At the r2SCAN level, monoclinic BeSn2Pb3Te6 (space group C2/m, monoclinic) shows a mean distance from the Be site to its 6 nearest neighbours of 2.904 Å.